{"compound": "MgAs2O6", "space_group": "P-31m", "method": "rSCAN", "formation energy from the elements [eV per atom]": -1.84}
{"compound": "LaW2Si2C", "space_group": "P4/mmm", "method": "r2SCAN+rVV10", "remark": "doubtful: it includes the strain energy of another functional's geometry", "formation energy from the elements [eV per atom]": -0.44}
{"compound": "LaNaK2F6", "space_group": "I4/m", "system": "(001) biaxial strain, ε = -0.75%", "method": "M05", "calculated min. direct gap [eV]": 9.319}
{"compound": "Au9In3Bi2Sb", "space_group": "R3", "system": "at 8 GPa", "method": "r2SCAN", "density of electronic states g(E) within roughly 0.4 eV on either side of the Fermi level [states/eV per atom]": 0.313}
{"compound": "Rh6Ru2Cr", "space_group": "C2/m", "method": "SevenNet-0 (machine-learned potential)", "VRH shear modulus G [GPa]": 55.68, "polycrystalline Young's modulus (Hill) [GPa]": 155.1, "VRH Poisson's ratio": 0.393, "longitudinal sound speed in the polycrystalline material [km/s]": 5.251, "polycrystalline transverse sound velocity [km/s]": 2.204, "θD from the mean sound velocity [K]": 307.7}
{"compound": "Ti4Te5S3", "space_group": "Cm", "system": "on the lattice of Hf4Te5S3", "method": "r2SCAN+rVV10", "remark": "doubtful: the average over energy may be far from the value at the Fermi level itself, and can even change the other way", "density of electronic states g(E) within roughly 0.4 eV on either side of the Fermi level [states/eV per atom]": 0.408}
{"compound": "Au7Cu2In2", "space_group": "Immm", "method": "vdW-DF2", "density of electronic states g(E) within roughly 0.4 eV on either side of the Fermi level [states/eV per atom]": 0.306}
{"compound": "VPO5", "space_group": "P4/nmm", "system": "started as P4/n", "method": "PBEsol", "bulk elastic modulus [GPa]": 51}
{"compound": "SnTiBa2O6", "space_group": "P4/mmm", "system": "shear strain of +1.8% between the [001] and [110] directions", "method": "PBEsol", "remark": "doubtful", "mh* (harmonic average over directions) [m₀]": 1.098}
{"compound": "β-molybdenum monoboride", "system": "uniaxially strained by -0.8% along [010]", "method": "r2SCAN", "E_strain [meV per atom]": 0.874, "uniaxial stress σ (positive in tension) [GPa]": -3.532}
{"compound": "stannous oxide", "space_group": "Pmn2_1", "system": "(100)-plane biaxial strain: -1.5%, cell clamped out of plane", "method": "r2SCAN+D3(BJ)", "conduction-band effective mass [m₀]": 0.33}
{"compound": "SnGeP2", "space_group": "I-42d", "method": "PBEsol", "volume [Å³/atom]": 21.6}
{"compound": "C2H9N11O8", "space_group": "C2/c", "system": "under 1 GPa pressure", "method": "rVV10", "remark": "doubtful: two programs disagree under rVV10", "mh* (harmonic average over directions) [m₀]": 4.782}
{"compound": "TcTlCsFCl5", "space_group": "P4_2mc", "method": "r2SCAN+SOC", "density of electronic states g(E) within roughly 0.4 eV on either side of the Fermi level [states/eV per atom]": 0.850, "E − E(Imm2 ordering) [meV per atom]": -3.087}
{"compound": "Pd4Ti3Si4", "space_group": "Immm", "method": "PBEsol", "density of electronic states g(E) within roughly 0.4 eV on either side of the Fermi level [states/eV per atom]": 0.590}
{"compound": "phi-In2Ag", "system": "under uniaxial strain of +1.5% in the [001] direction, other dimensions fixed", "expt.": "unstrained In2Ag (C16, I4/mcm): band gap 0 eV (a metal, no gap)", "method": "HISS", "calculated band gap Eg [eV]": 0.00}